First-principles data

DFT (PBEsol) run on PtAuAg₂ [C2/m, monoclinic], (010) face, 7.1 Å thick film finished: vacuum work function = 4.72 eV
hybrid DFT (HSE06) run on Sb₄Se₃Te₃, Sn_Sb (site 1 of 4) in a sheet, 12.5% Sn doping (remark: doubtful) finished: vacuum work function = 5.20 eV
DFT (PBEsol) run on AgGa₂Al₃ [C2/m, monoclinic], (010) face, 8.7 Å thick film finished: vacuum work function = 4.06 eV
DFT (LDA) run on AuAg₃In [R3m, rhombohedral], (112̄0) face, 7.4 Å thick film finished: vacuum work function = 4.45 eV
DFT (r2SCAN) run on La4HfAs5 [I4], (110) surface, 13.3 Å film finished: vacuum work function = 2.63 eV
DFT (PBEsol) run on TiAl₅ [Cmmm, orthorhombic], (100) face, 7.9 Å thick film finished: vacuum work function = 4.40 eV
hybrid DFT (HSE06) run on Y₃Co₂Ni [P4/mmm, tetragonal], (110) face, 4.7 Å thick film finished: vacuum work function = 2.77 eV
DFT (r2SCAN) run on La₃Rh₂In₃ [P6̄2m, hexagonal], (101̄0) face, 6.6 Å thick film finished: vacuum work function = 3.10 eV